Computed values

Within DFT-r2SCAN, Fe$_{5}$Pt$_{4}$Ni (No. 123) (under uniaxial strain of +0.75% in the [001] direction) is found to have a net magnetic moment μ of 1.77 Bohr magnetons per atom. Within DFT-r2SCAN, MgRh$_{6}$Cu (No. 12) is found to have an average DOS within approximately ±0.2 eV of the Fermi level of 0.914 states/eV per atom. In3As2Sb (P-3m1) (-2.4% uniaxial strain along [0001]) was studied in r²SCAN+D3(BJ), where its average DOS within approximately ±0.2 eV of the Fermi level equals 0.447 states/eV per atom. RbLiH$_{2}$Br$_{2}$Cl$_{2}$ (No. 5) (under uniaxial strain of +1.2% in the [010] direction) was studied in DFT-HSE06, where its maximum first-shell Li–neighbour separation r$_{max}$ equals 2.516 Å. Mo2PtNiSi2 (F-43m) was studied in PBEsol+DMFT, where its theoretical E$_{gap}$ equals 0.00 eV. Within AM05+U, K$_{2}$CdTiO$_{4}$ (No. 82) (shear strain of +3.38% between the [001] and [110] directions) is found to have a theoretical minimum direct energy gap of 3.441 eV. Within DFT-HSE06, 15R-ZnS (R3m) (+1.5% uniaxial strain along [0001]) is found to have an electron band mass of 0.20 m_e. Experiment gives unstrained ZnS (hexagonal (C6v)) an electron mass of 0.28 m_e (single crystal). Within DFT-PBEsol, Mg3HgS4 (P-43m) is found to have an atomic volume of 23.2 Å^3/atom. SrSn$_{2}$Te$_{3}$ (No. 164) was studied in DFT-HSE06, where its electron band mass equals 0.18 m_e. In$_{2}$TiF$_{6}$ (No. 12) was studied in WC, where its electron band mass equals 1.25 m_e. Li2BaSiO4 (I-42m) (-2% biaxial strain in the (100) plane) was studied in r²SCAN+rVV10, where its strain energy per atom equals 5.058 meV per atom and its average of the two in-plane principal stresses (tension taken as positive) equals -3.180 GPa. MnPd$_{2}$Zn (No. 225) was studied in DFT-PBEsol, where its average DOS within approximately ±0.2 eV of the Fermi level equals 0.568 states/eV per atom, its average electron speed at the Fermi level equals 5.045 10⁵ m/s, its spin polarization near the Fermi level equals -38.53 % and its max. atomic spin moment m$_{s}$ equals 3.691 μB. aluminum niobate (AlNbO$_{4}$) (No. 18) ((100) biaxial strain, ε = +0.5%) was studied in DFT-PBEsol, where its cell length a equals 4.468 Å, its length of lattice vector b equals 4.961 Å, its unit cell dimension c equals 5.515 Å, its density equals 4.995 g/cm³, its average distance from each atom to its closest neighbor equals 1.920 Å and its shortest Al nearest-neighbour distance equals 1.877 Å. Within r²SCAN0, Li$_{2}$AlGaSSe$_{3}$ (No. 1) is found to have a theoretical minimum direct energy gap of 4.802 eV. Mo4Ru3Ni3 (P3m1) was studied in MACE-MPA-0 (machine-learned potential), where its minimum optical phonon frequency ω$_{min}$ at the Γ point (imaginary modes negative) equals -32.74 cm⁻¹. BaTa2Se2S4 (Cm) was studied in rSCAN, where its orientationally averaged effective hole mass (harmonic average) equals 0.542 m_e.